We ran LAK on r²SCAN geometries on an O atom (bonded to 3 In; 1.95 Å from the defect) at interstitial H (charge +1; as a hydroxyl; nearest metals In at 2.5 Å, In at 2.7 Å, Zn at 2.7 Å, In at 2.9 Å and In at 3.1 Å) in amorphous phase of In-Ga-Zn-O with 10:1:1 cation stoichiometry (remark: such values missed their lab check; a learned potential made the glass) and found that its quadrupole coupling C_Q of ¹⁷O is 2.77 MHz. When HfO₂ in the tetragonal P42/nmc structure with Ca replacing 3.12% of the cations, charge-balanced by vacancies on 1.56% of the O sites (clamped to the polar phase's (111) plane at +2% biaxial strain, in its own lowest orientation, one quasi-random Hf31CaO63 cell) is calculated with DFT-PBEsol (remark: the same calculation in r2SCAN+rVV10 missed its lab check; the tetragonal cell is distorted, and is tetragonal only on average), the energy relative to the polar Pca21 film is 28.2 meV per formula unit. When CdHf₂ (space group I4/mmm) is calculated with r²SCAN + Boltzmann transport with electron-phonon scattering (remark: this method missed its lab check on Hall coefficients for a constant mean free path), the ordinary weak-field Hall coefficient at 295 K (negative if electron-like) (field along a) is 18.6 ×10⁻¹⁰ m³/C, the ordinary weak-field Hall coefficient at 295 K (negative if electron-like) (field along c) is 2.41 ×10⁻¹⁰ m³/C, the ordinary weak-field Hall coefficient at 295 K (negative if electron-like) (averaged over directions) is 13.2 ×10⁻¹⁰ m³/C and the phonon-limited Hall mobility at 295 K (from the means over directions) is 37 cm²/(V s). When the transition state for WF₆ + SiCl(OSiH₃)₃ → WClF₅ + SiF(OSiH₃)₃ in the gas phase (singlet path; second reactant: a molecular model of a chloride; surface modeled: silica) is calculated with ωB97X-D3(BJ), the magnitude of the imaginary frequency is 107 cm-1 and the total Hirshfeld charge on the first reactant's atoms is -0.01 e. When an unsupported (110) film with a thickness of 0.63 nm, made of ruthenium monoaluminide (space group Pm3̄m) (3 atomic layers, with 7.9 O atoms/nm² adsorbed in an ordered layer on the top face) is calculated with DFT-r2SCAN (remark: magnetic here, unlike the bulk, perhaps spuriously), the height of O above the film's highest atom is 0.89 Å, the shortest distance from adsorbed O to Al is 1.80 Å and the shortest distance from adsorbed O to Ru is 2.18 Å. When the point defect Wᵢ in monoclinic hafnium dioxide (charge -3, spin 1/2, about C1 symmetry, nucleus: Hf with 7 O at 2.10 to 2.27 Å and 1 W at 2.57 Å, 2.57 Å from the atom with the most spin) is calculated with DD-PBE0 on HSE06 geometries (remark: this charge is never the stable one), the net spin on the atom (in its Voronoi cell) is 0.168 electrons. We ran DFT-HSE06 on B on Si's site next to P on Si's site in α-quartz SiO2 (space group P3221) (charge -1, spin 1/2, about C1 symmetry, nucleus: O with 1 P at 1.61 Å and 1 Si at 1.62 Å, 1.61 Å from the atom with the most spin, the higher in isotropic coupling's size of 2 such) (remark: this charge is never the stable one) and found that its principal ¹⁷O hyperfine value (smallest in size) is -20.4 MHz, its principal ¹⁷O hyperfine value (middle in size) is -20.7 MHz, its principal ¹⁷O hyperfine value (largest in size) is -34.8 MHz and its core-polarization part of the isotropic ¹⁷O hyperfine coupling is 3.04 MHz. When the reaction Si2H6* → SiH3SiH2* + H* on Si-terminated tetragonal MoSi2(112) precovered with 7.3 O per nm² (1.24 nm² cell) is calculated with harmonic transition-state theory on r²SCAN+rVV10//rev-vdW-DF2 (remark: the same calculation in rev-vdW-DF2 missed its lab check on clean surfaces' barriers; the layer has a lower arrangement that the search missed; the surface itself rearranges; counts from the reactant's rearranged layer; may include a further rebuilding of the surface; a lower path may have been missed; any barrier to entering the layer is left out), the log10 of the reaction probability per collision from the gas (300 °C, if the layer doesn't block it) is -1.8.